Calculated properties

## cubic indium(III) arsenide in F-43m, titanium substituting for indium, +1 charge state, 1 × 10²⁰ defects per cm³, excluding phonon scattering by free carriers
HSE06 (partly with r2SCAN force constants) + T-matrix and Boltzmann transport results
remark: the same calculation in r2SCAN missed its lab check on dopants that give free carriers; the defect's scattering is probably a little low
phononic thermal conductivity kph at 200 K: 24.3 W/(m·K)
phononic thermal conductivity kph at 400 K: 13.5 W/(m·K)
phononic thermal conductivity kph at 600 K: 9.08 W/(m·K)

## HCOOH adsorbate on monoclinic HfO2(001) bearing 7.6 bridging F per nm² from fluorination, undissociated, 0.95 molecules/nm²
ωB97M-V//r2SCAN+rVV10 results
remark: not checked against measurements; one of several forms of this termination; the surface is metastable, as it has a lower form
ΔE_ads (negative means binding): -1.53 eV

## aqueous ligand substitution ([Ni(HO2)2(H2O)4] + HO2⁻ = [Ni(HO2)3(H2O)3]⁻ + H2O), ligand, in any protonation state: peroxide
PBE0-D3(BJ)/SMD//B3LYP-D4 with 12 explicit outer waters results
remark: the same calculation in ωB97M-V/SMD missed its lab check; the method's mean absolute error on like measurements is 2.2 log units
decadic logarithm of the complexation constant at 25 °C: 1.5

## tantalum mononitride in P-6m2, unsupported nanowire of diameter 1.23 nm with its axis along [10-10], made, 56 atoms per unit cell, composition Ta28N28
PBEsol on rescaled r2SCAN geometries results
g(EF), electronic density of states per atom at the Fermi level: 0.412 states/(eV atom)

## a free-standing (001) film of 6 cation layers cut from anatase (I41/amd) TiO2, 2×2 cell, with 3 H2O taken up on each face per 57 Å² cell
r2SCAN+rVV10 results
remark: not checked against measurements; sensitive to the arrangement of H; the k-mesh can miss a band edge
ionization energy averaged over both surfaces: 7.07 eV
χ (mean of both faces): 4.53 eV
calculated band gap (counting any surface states): 2.54 eV

## Cu2O(100) with 5.6 bridging OH per nm² (a model of copper's native oxide) versus amorphous SiO2 with 4.1 OH per nm², initial uptake of bis(acetylacetonato)dicarbonylruthenium with no inhibitor, precursor at 10 Pa
transition-state theory on rev-vdW-DF2//r2SCAN+rVV10 (no better than guessing on published processes) results
remark: this method missed its lab check on sticking probabilities; first steps on ideal surfaces, not a film's selectivity; one patch of a glass that a learned potential made; the slab has a lower form; this approach missed its lab check on selectivity; uptake on SiO2 is rough; uptake on oxidised Cu is rough
log10 of the uptake rate ratio, surface-oxidized Cu versus SiO2, 250 °C: -0.6
log10 of the uptake rate ratio, surface-oxidized Cu versus SiO2, 350 °C: -1.3

## lutetium nickel borocarbide in I4/mmm, structure optimized with r2SCAN
DFT-HSE06 results
areal ballistic conductance for transport normal to the (001) plane: 0.694 ×10¹⁵ S/m²
areal ballistic conductance for transport normal to the (100) plane: 0.755 ×10¹⁵ S/m²
areal ballistic conductance for transport normal to the (110) plane: 0.821 ×10¹⁵ S/m²
areal ballistic conductance for transport normal to the (101) plane: 0.760 ×10¹⁵ S/m²
areal ballistic conductance for transport normal to the (111) plane: 0.810 ×10¹⁵ S/m²

## amorphous InGaZnO4, O atom (bonded to 1 In and 2 Ga; to 1 In and 3 Ga without the defect; 2.16 Å from the defect) at an O vacancy holding two H (charge +2; as one H on metal and a hydroxyl; the missing O was bonded to 2 Ga and 1 Zn; nearest metals Ga at 2.0 Å, Zn at 2.1 Å, Ga at 2.5 Å, Ga at 3.1 Å and In at 3.4 Å)
DFT-r2SCAN results
remark: such values missed their lab check; a learned potential made the glass
¹⁷O QCC (C_Q): -3.26 MHz
asymmetry parameter η of the electric field gradient tensor: 0.70

## adlayer of Me-amd on Ni/Si-terminated NiSi(111), 1.54 nm² cell, Me-amd: N,N'-dimethylacetamidinate
rev-vdW-DF2 results
remark: not checked against measurements
E_f/adsorbate (mean) at 0.6 per nm², gas references CH4, NH3 and H2: 2.34 eV
E_f/adsorbate (mean) at 1.3 per nm², gas references CH4, NH3 and H2: 2.42 eV
E_f/adsorbate (mean) at 1.9 per nm², gas references CH4, NH3 and H2: 2.44 eV
E_f/adsorbate (mean) at 2.6 per nm², gas references CH4, NH3 and H2: 2.50 eV
E_f/adsorbate (mean) at 3.2 per nm², gas references CH4, NH3 and H2: 2.87 eV
E_f/adsorbate (mean) at 3.9 per nm², gas references CH4, NH3 and H2: 3.19 eV

## gas-phase reaction ZnEtCl → ZnEt + Cl
ωB97M(2)//PBE0-D3(BJ) results
BDE_298: 454.0 kJ/mol

## reaction [Cu(C2H8N2)(H2O)3]²⁺ + C2H8N2 ⇌ [Cu(C2H8N2)2(H2O)2]²⁺ + H2O in aqueous solution, ligand, in any protonation state: ethylenediamine
ωB97M-V/C-PCM//B3LYP-D4 with no outer waters results
remark: the same calculation in ωB97M-V/SMD missed its lab check
decadic logarithm of the complexation constant at 25 °C: 17.9

## cyclo[CH(SiCl)CHCHCHCH] adsorbed on the Si-terminated (011) surface of MnP-type RhSi (b < a < c)
rev-vdW-DF2 results
shortest Si–Rh bond length between adsorbate and surface: 2.32 angstrom
shortest C–Si bond length between adsorbate and surface: 1.93 angstrom
shortest C–Rh bond length between adsorbate and surface: 2.50 angstrom
Cl–Si bond distance in the adsorbate: 2.16 angstrom
Si–C bond distance in the adsorbate: 1.93 angstrom
max. C-C bond length (adsorbate): 1.58 angstrom

## vapor-phase SiCl2 insertion into a bond of SiCl(CH3)3 producing CH3SiCl(CH3)SiCl2CH3
CCSD(T)//ωB97X-D3(BJ) results
heat of reaction ΔH at 298 K: -144.4 kJ/mol

## otherwise H-covered Si(110), band of the Si-H stretch of SiH bonded to Ge and two Si (one mode per cell) at the reacting site before the step GeH3* → GeH* + H2(g) (at two bonded surface atoms (Ge-GeH3 and Ge-H)), 1.3 nm² cell
DFT-PBEsol results
harmonic frequency ω: 2084 1/cm

## diamond (carbon), boron–vacancy pair, lowest-energy structure on the migration pathway
DFT-PBEsol results
remark: the pair may not be bound; the same calculation in r2SCAN missed its lab check
V_rel (q = -2, EF = VBM): 0.7 Å³
defect relaxation volume in charge state -2 at EF = E_CBM: -0.9 Å³

## Hf adatom on a free-standing 1H-NbS2 monolayer containing a single top-layer S vacancy
RPBE on rev-vdW-DF2 geometries results
remark: not checked against measurements
permeation barrier through the sheet from the upper side, relative to the adsorption site where the atom lands: 1.79 eV
out-of-plane diffusion barrier across the sheet from the bottom side, from the landing site: 1.97 eV

## uncovered amorphous Al2O3 surface, reaction Al(hfac)2* + Hhfac(g) → Al(hfac)3* + H* (on O) at a top Al atom (originally bonded to 3 O), 1.11 nm² surface cell
HSE06-D3(BJ)//r2SCAN+rVV10 results
remark: not checked against measurements; a state may be metastable; crowded by its periodic images; one patch of a glass that a learned potential made
energy change on ligand uptake: -1.08 eV

## freestanding (110) film of cubic-phase CeO2 (fluorite, space group Fm-3m) with a thickness of 9 cation layers, bare surfaces
r2SCAN+rVV10 results
remark: not checked against measurements
average bond length in cation layer 1 from the surface (averaged over both surfaces): 2.274 angstrom
average bond length in cation layer 2 from the surface (averaged over both surfaces): 2.351 angstrom
average bond length in cation layer 3 from the surface (averaged over both surfaces): 2.348 angstrom
average bond length in cation layer 4 from the surface (averaged over both surfaces): 2.351 angstrom
average bond length in cation layer 5 from the surface (averaged over both surfaces): 2.349 angstrom

## cubic gallium antimonide, boron substituting for gallium, charge state 0, 1×10²⁰ defects per cm³
PBEsol (partly with r2SCAN force constants) + T-matrix and Boltzmann transport results
remark: the same calculation in r2SCAN missed its lab check; the host's gap nearly or wholly closes in this functional
drop in κ_lat at T = 300 K: 30 %
300 K thermal resistivity rise due to defects: 14 m K/kW

## bare Pt(111) surface, reaction [C5H7O2]* + Ru(tmm)(CO)3 → [C5H7O2]Ru(tmm)(CO)2* + CO (Ru(tmm)(CO)3 = tricarbonyl(trimethylenemethane)ruthenium) at a full inhibitor layer of acetylacetone (enol) (bound by Hacac → C5H7O2* + ½ H2; 2.4 per nm²), 1.67 nm² supercell
optB88-vdW//r2SCAN+rVV10 results
remark: not checked against measurements
reaction energy from the separated reactants to the adsorbed products: 0.57 eV
energy of the separated products relative to the separated reactants: 0.81 eV

## the reaction N2H4* → 2 NH2* on Ir(111) precovered with 1.9 (MeCp) per nm², 1.61 nm² cell
RPBE//rev-vdW-DF2 results
remark: not checked against measurements
reaction energy relative to isolated adsorbed species, without coadsorbate interactions: -0.82 eV

## dissociation step *Ti(HI)(NH)I3 → *Ti(NH)I3 + *HI on the (100) facet of TiN terminated by both N and Ti
r2SCAN+rVV10//rev-vdW-DF2 results
remark: this method puts whole depositions too far uphill
reaction energy relative to isolated adsorbed species, without coadsorbate interactions: -0.13 eV

## gas-phase dissociative ionization e⁻ + Ta(NtBu)(OH) → Ta(OH) + NtBu⁺ (rearranged) + 2 e⁻
ωB97M-V//ωB97X-D3(BJ) results
remark: not checked against measurements; spin-contaminated
0 K thermochemical limit for the reaction: 11.96 eV

## bare Ge(100), with buckled dimers (p(2×2)), surface Ge atom (bonded to 3 Ge, and to N of the adsorbate; 0.5 Å below the adsorbate-free surface's top heavy atom; one of 2 alike) beside the adsorbed product of the step Hf(NMe2)4 → Hf(NMe2)3* + NMe2*, coverage 0.78 per nm²
r2SCAN on r2SCAN+rVV10 geometries results
remark: the product may have lower forms
ground-state Bader charge of Ge: 0.52 e
Bader charge of Ge with the core hole (hole charge included): 0.27 e
spread of the Ge 3d5/2 initial-state shifts across like atoms (highest minus lowest): 0.29 eV